Simulation summary

Crystal  Symmetry  System  Method  Remark  Work function [eV]
ordered InSbSe1.5Te1.5  P1, #1  two-dimensional (2D) nanosheet, thickness 1 layer  rVV10  doubtful  5.40
NbMo6  R-3  (10-10) surface, 6.8 Å film  HSE12s  -  4.35
TiSiSb  P4/nmm  (100) surface, 7.2 Å film  vdW-DF-cx  -  4.10
O3-CoO2  -  two-dimensional (2D) nanosheet, thickness 1 layer  r2SCAN  -  8.01
IrRh4  R-3m  (10-11) surface, 9.3 Å film  r2SCAN  -  4.90
TiAlNb2C4(010)  C2/m, #12  4.6 Å thick layer  HSE06  -  4.33
ZrTi5C6(010)  C2/m, #12  13.9 Å thick layer  PBEsol  -  4.10
Ta3TiC4  R-3m  (11-20) surface, 7.8 Å film  HISS  -  3.98
BaCuCrTe3(010)  P21/m, #11  8.4 Å thick layer  optB88-vdW  -  3.96
NbMoN2(11-20)  P63/mmc, #194  5.8 Å thick layer  LDA  -  3.82
Ti2Ge(101)  P4/nmm, #129  9.7 Å thick layer  HSE06  -  2.99
Ir2CoGe4  -  (110)-oriented film, roughly 10 angstroms thick, using the ordered phase's crystallographic axes  LDA  -  4.93
TaMo8(110)  I4/mmm, #139  13.3 Å thick layer  r2SCAN  -  4.53
TiMo6  Fmmm  (100) surface, 6.3 Å film  r2SCAN  -  3.79
Ta2AlO6(100)  P42/mnm, #136  4.6 Å thick layer  LDA  -  4.29
TeAsCl  P63mc, #186  two-dimensional (2D) nanosheet, 5L  r²SCAN+D3(BJ)  doubtful  7.27